r²SCAN+rVV10 predicts that Hf$_{2}$MgK$_{2}$Te$_{6}$ (C2/m, monoclinic) has a Mg quadrupolar coupling magnitude of 1.44 MHz, a Mg NQR frequency ν$_{NQR}$ (highest line) of 0.433 MHz, an EFG V$_{zz}$ (Hf) of -4.21 ×10²¹ V/m², an EFG asymmetry parameter η at the Hf site of 0.26, a Hf quadrupolar coupling magnitude of 343 MHz and a Hf NQR frequency ν$_{NQR}$ (highest line) of 72.9 MHz.
DFT-r2SCAN predicts that Sn$_{3}$Al$_{2}$Ba$_{3}$ (Cmcm, orthorhombic) has an average volume per atom of 33 Å^3/atom.
r²SCAN+rVV10 predicts that InAg$_{2}$SiTe$_{4}$ (Fmm2, orthorhombic) has an Im ε$_{inter}$ at ħω = 0.5 eV of 0.03, an Im ε$_{inter}$ at ħω = 0.75 eV of 0.65, an Im ε$_{inter}$ at ħω = 1 eV of 1.4, an Im ε$_{inter}$ at ħω = 1.25 eV of 2.8, an Im ε$_{inter}$ at ħω = 1.5 eV of 4.1 and an Im ε$_{inter}$ at ħω = 2 eV of 3.7.
r²SCAN+rVV10 gives Ta$_{2}$CTe$_{2}$ (R-3m, rhombohedral) a formation energy per atom of -0.5 eV/atom.
DFT-r2SCAN predicts that Ru$_{6}$Mo$_{2}$B (Fm-3m, cubic) has a C$_{abs}$/V of a small sphere in water (400–700 nm) of 7.4 μm²/μm³ and a C$_{abs}$/V of a small sphere in water (700–1350 nm) of 2.0 μm²/μm³.
r²SCAN+rVV10 predicts that Fr$_{3}$IBr$_{2}$ (P-3m1, trigonal) has an electron occupation of the 5p subshell per iodine atom of 5.7, a band center ε_5p − E$_{VBM}$ of occupied I states of -0.18 eV, an electron occupation of the 4p subshell per bromine atom of 5.8 and a band center ε_4p − E$_{VBM}$ of occupied Br states of -0.73 eV.
r²SCAN+rVV10 predicts that Ag3TcI2Cl6 (C2/m) has a site-projected magnetic moment of Tc of 1.84 μ_B and a site-projected magnetic moment of I of -0.08 μ_B.
DFT-r2SCAN predicts that Al$_{3}$RhCo$_{2}$Hf$_{3}$ (P-62m, hexagonal) has a net spin moment of 0.0 Bohr magnetons per atom.
DFT-r2SCAN predicts that BaPtCuAl5 (Imm2) has an average partial charge on barium by Bader partitioning of 1.17 e, an average partial charge on platinum by Bader partitioning of -4.20 e, an average partial charge on copper by Bader partitioning of -2.60 e and an average partial charge on aluminum by Bader partitioning of 1.13 e.
GW (G₀W₀@r²SCAN) predicts that ScNi$_{2}$SbO$_{6}$ (R3, rhombohedral) has a computed bandgap of 3.9 eV.
r²SCAN+rVV10 gives Cs3Rb2NpS6 (C2/m) an average partial charge on cesium by Bader partitioning of 0.79 e, an average partial charge on rubidium by Bader partitioning of 0.80 e, an average partial charge on neptunium by Bader partitioning of 2.03 e and an average partial charge on sulfur by Bader partitioning of -1.00 e.
DFT-r2SCAN predicts that RuMoNb$_{6}$ (I4/mmm, tetragonal) has an average volume per atom of 17 Å^3/atom.
DFT-r2SCAN gives the 193Ir Mössbauer spectrum of ZrIrAl (Pnma) an Ir IS vs. Ir metal of 1.80 mm/s.
r²SCAN shifted to the HSE06 gap gives HfAc$_{2}$SrO$_{6}$ (R3, rhombohedral) an ordinary-ray index of refraction at a wavelength of 589 nm of 2.01 and a refractive index n in the crystallographic c direction at λ = 589 nm of 1.98.
DFT-r2SCAN gives Ga$_{3}$LiFr$_{2}$F$_{12}$ (R-3m, rhombohedral) an in-plane (ab) electron effective mass of 0.50 m_e and an electron effective mass along [001] of 0.53 m_e.
DFT-r2SCAN predicts that PtRhFe$_{4}$ (Cmmm, orthorhombic) has a d$_{NN}$(Fe–Fe) of 2.49 Å, a NN Fe–Pt separation of 2.61 Å and a NN Fe–Rh separation of 2.61 Å.